We ran rev-vdW-DF2 on an ordered monolayer of the carboxylic acid C8H8O2 (R-COOH → RCOO* + H*, R = benzyl, H* on a surface anion) on uncoated rutile-phase TiO₂(110) (2.61 molecules per square nanometre, with 1 in the computational cell) (remark: this kind of calculation missed its lab check; sensitive to the slab's thickness) and found that its monolayer thickness (top atom of the uncoated surface to top atom of the molecules, excluding H) is 4.5 Å.
When an ordered monolayer of the phosphonic acid C12H24F3O3P (R-PO(OH)2 → RPO3H* + ½ H2, R = 12,12,12-trifluorododecyl) on bare Ir(111) (3.93 molecules per nm², 1 per cell) is calculated with rev-vdW-DF2 (remark: this kind of calculation missed its lab check), the monolayer thickness (top atom of the uncoated surface to top atom of the molecules, excluding H) is 15.0 Å.
When an ordered monolayer of the phosphonic acid C12H27O3P (R-PO(OH)2 → RPO3* + H2, R = dodecyl) on bare Ag(111) (3.97 molecules per nm², 2 per cell) is calculated with rev-vdW-DF2 (remark: this kind of calculation missed its lab check), the monolayer thickness (top atom of the uncoated surface to top atom of the molecules, excluding H) is 13.6 Å.